amorphous Ga-Zn-O with Ga:Zn = 5:1, Ga atom (bonded to 5 O at 1.86 to 2.14 Å), non-defective cell, melt-quench realization 7 by HSE06 on r2SCAN geometries (remark: such values missed their lab check; a learned potential made the glass) -> quadrupole coupling C_Q of ⁷¹Ga 23.1 MHz
clean AlN(11-20), reaction Ga(C2H5)3(g) → Ga(C2H5)2* + C2H5* (dissociative adsorption; Ga(C2H5)2 goes to the N atom and C2H5 to the Al atom) at two bonded surface atoms (bare Al and bare N), 1.07 nm² cell by HSE06-D3(BJ)//r2SCAN+rVV10 (remark: its k-points omit Γ, so the gap may be too wide) -> calculated gap of the thin slab with its surface states (before the step) 4.75 eV, highest occupied level of the slab (before the step, relative to vacuum) -6.55 eV, lowest unoccupied level of the slab (before the step, relative to vacuum) -1.80 eV, calculated gap of the thin slab with its surface states (at the transition state) 4.45 eV, calculated gap of the thin slab with its surface states (with the products adsorbed) 4.06 eV
F⁻-induced Si–O bond scission in the SiO₂ model cluster SiF₃-OSiH₃ in water, associative attack at 1 molar etchant, with 6 more water molecules included explicitly by PBE0-D3(BJ)/SMD//B3LYP-D4 (remark: this method missed its lab check; in ωB97M-V/SMD it lies below a neighboring minimum, so is no barrier from that side) -> Gibbs energy of the third transition state relative to the separated reactants (H transfer, 25 °C) -15.1 kJ/mol, Gibbs energy of the fourth transition state relative to the separated reactants (H transfer, 25 °C) -14.6 kJ/mol
amorphous Ga-Zn-O with Ga:Zn = 1:1, Zn atom (neighbours O at 2.02, 2.02 and 2.08 Å; H at 1.58 Å; nearest metal Ga at 2.84 Å; 1.58 Å from the defect) at interstitial H (charge -1; as H on metal; nearest metals Zn at 1.6 Å, Zn at 1.8 Å, Ga at 3.1 Å, Ga at 3.2 Å and Zn at 3.3 Å) by HSE06 ΔSCF on r2SCAN geometries (remark: not checked against measurements; a learned potential made the glass; usually not the lowest form at this charge; without the cell's charged background, about 0.2 eV higher per unit of positive charge) -> core-level Zn 2p binding-energy shift (relative to its element's mean in the defect-free film) 0.51 eV
pristine am-Al₂O₃ surface, surface Al atom (bonded to 3 O, and to Cl of the adsorbate; 0.2 Å below the adsorbate-free surface's top heavy atom) beside reacted ZrCl4 (split into Cl3Zr (on Al and O) and Cl (on Al)), adsorbed at a surface density of 0.90 × 10¹⁴ per cm² by r2SCAN ΔSCF on r2SCAN+rVV10 geometries (remark: its lab check passed, but had no case like this; one small patch, and a learned potential made the glass; other products may be lower) -> core-level Al 2p3/2 binding-energy shift (relative to the substrate's own line) 0.50 eV, initial-state part of the Al 2p3/2 shift (relative to the substrate's own line) 0.38 eV, final-state (screening) part of the Al 2p3/2 shift (relative to the substrate's own line) 0.12 eV
breakdown of SiH(CH₃)₃* into SiH(CH₃)₂* and CH₃* on an Ru(0001) surface carrying a preadsorbed O layer of 9.8 atoms per nm², A = 1.02 nm² by optB88-vdW//rev-vdW-DF2 (remark: the same calculation in rev-vdW-DF2 missed its lab check on clean surfaces' barriers; the barrier may be too high, as the path starts above the reactants' lowest state; the layer rearranges into a higher form than its reference, and a lower one may exist; DFT didn't follow the whole path) -> activation barrier from the adsorbed reactant 1.72 eV
hydroxylated α-cristobalite SiO₂(101) (single silanols, 4.9 OH/nm²), reaction O-GeH3* + NH3 → O-GeH2(NH2)* + H2 (co-reactant's ligand exchange; following O-H* + Ge2H6 → O-GeH3* + GeH4; the grafted Ge is bonded to one O of the surface; GeH3 = germyl), simulation cell of area 1.63 nm² by r2SCAN+rVV10 (remark: not checked against measurements) -> adsorption energy before reaction (negative if bound) -0.73 eV, reaction energy (from the separated reactants to the separated products) -0.39 eV, reaction energy (from the separated reactants to the adsorbed products, before desorption) -0.45 eV, desorption energy of the gaseous product 0.06 eV
bare Mo(110), band of the symmetric Mo-Si stretch of SiH bonded to three Mo (one mode per cell) at the reacting site before the step Cl* + SiH3* → SiH3Cl (earlier: SiH3Cl dissociates at its bond to Cl), 1.1 nm² cell by rev-vdW-DF2 -> mean length of the stretching bonds 2.549 Å
β-Si₃N₄ [P6₃/m, #176], Hg substituting for Si, charge +1, spin 3/2, about C1 symmetry, nucleus: Hg with 4 N at 2.04 to 2.15 Å, part of the defect, 2.13 Å from the atom with the most spin by HSE06 (remark: the ground state is unsure) -> net spin on the atom (in its Voronoi cell) 0.132 electrons, net s spin on the atom (in its PAW sphere) -0.020 electrons, net p spin on the atom (in its PAW sphere) 0.009 electrons, net d spin on the atom (in its PAW sphere) 0.137 electrons
polar orthorhombic HfO₂ [Pca2₁, #29], Si substituting for Hf adjacent to Ta substituting for Hf, charge -2, spin 1/2, about C1 symmetry, nucleus: Hf with 7 O at 2.05 to 2.30 Å, 3.47 Å from the atom with the most spin by DD-PBE0 on HSE06 geometries (remark: the electron may be partly the host's own) -> net spin on the atom (in its Voronoi cell) 0.002 electrons
solid In(iPr-guan)2Cl, molecular crystal, SG P21/c, 4 f.u./primitive cell, hypothetical packing modeled on the Al analog by rev-vdW-DF2 -> density 1.350 g/cm³, lattice constant along the unique axis 9.834 Å
polar orthorhombic (Pca21) HfO2 with La on 6.25% of the cation sites and compensating vacancies on 1.56% of the O sites, (111) film at +2% biaxial strain, one quasi-random Hf30La2O63 cell, uniform polarization reversal with oxygen crossing the cation planes, through Pbcm by r2SCAN+rVV10 -> mean travel of the anions relative to the cations 0.749 Å, effective charge of an anion over its travel -2.04 e